formula; case; method; remark; result
P diffusion along the (10-11)[1-210] symmetric tilt grain boundary in hcp Ru; -; GGA-PBEsol; the same calculation in r2SCAN missed its lab check; "Q along [1-210] (formation + migration) 3.61 eV; Q along [10-1-2] (formation + migration) 4.43 eV; activation energy in the easiest direction minus the bulk value -0.35 eV; Ea,gb(min) − Ea,bulk + ΔE_seg -1.48 eV"
copper volume diffusion in crystalline fcc rhodium; -; GGA-PBEsol; the same calculation in r2SCAN missed its lab check; activation energy for diffusion (including any defect formation energy) 3.78 eV
Cl diffusion along the Σ11 symmetric tilt grain boundary of fcc Cu with boundary plane (332) and tilt axis [1-10]; -; GGA-PBEsol; the same calculation in r2SCAN missed its lab check; "Q along [1-10] (formation + migration) 0.92 eV; Q along [11-3] (formation + migration) 1.53 eV; activation energy in the easiest direction minus the bulk value -0.67 eV; Ea,gb(min) − Ea,bulk + ΔE_seg -1.52 eV"
Si diffusion along the Σ13 (431)[-111] symmetric tilt grain boundary in bcc Mo; -; GGA-PBEsol; the same calculation in r2SCAN missed its lab check; "Q along [-111] (formation + migration) 1.82 eV; Q along [2-57] (formation + migration) 2.98 eV; activation energy in the easiest direction minus the bulk value -2.25 eV; Ea,gb(min) − Ea,bulk + ΔE_seg -2.94 eV"
diffusive transport of beryllium along the Rh(111)/TiN(111) coincidence interface (TiN terminated by Ti); matched at 16:13 surface cells, rotated by 13.9°, TiN strained by -0.4% and -0.4%; r²SCAN; "this method missed its lab check; an idealized interface"; "Q along [-101] (formation + migration) 2.66 eV; Q along [1-21] (formation + migration) 2.66 eV"
Ru diffusion along the Si-terminated 3C-SiC(111)/Rh(111) coincidence interface; matched at 4:3 surface cells, rotated by 30°, SiC strained by 0.7% and 0.7%; GGA-PBEsol; "the same calculation in r2SCAN missed its lab check; an idealized interface"; "Q along [-101] (formation + migration) 3.78 eV; Q along [1-21] (formation + migration) 3.78 eV"
Cu diffusion along the coincidence interface of Rh(111) with β-Si3N4(0001); matched at 25:3 surface cells, rotated by 30°, Si3N4 strained by 2% and 2%; GGA-PBEsol; "the same calculation in r2SCAN missed its lab check; an idealized interface"; "Q along [-101] (formation + migration) 2.97 eV; Q along [1-21] (formation + migration) 2.97 eV; activation energy in the easiest direction minus the bulk value -0.81 eV; Ea,gb(min) − Ea,bulk + ΔE_seg -1.39 eV"
ruthenium diffusion along the Σ5 (210)[001] symmetric tilt grain boundary in fcc iridium; -; RPBE; the same calculation in r2SCAN missed its lab check; "Q along [001] (formation + migration) 2.63 eV; Q along [1-20] (formation + migration) 3.00 eV"
Ti diffusion along the coincidence interface of Ru(0001) with Ti-terminated TiN(111); matched at 16:13 surface cells, rotated by 13.9°, TiN strained by 0.3% and 0.3%; RPBE; "the same calculation in r2SCAN missed its lab check; an idealized interface"; "Q along [2-1-10] (formation + migration) 3.84 eV; Q along [01-10] (formation + migration) 3.84 eV; activation energy in the easiest direction minus the bulk value -0.89 eV; Ea,gb(min) − Ea,bulk + ΔE_seg -1.07 eV"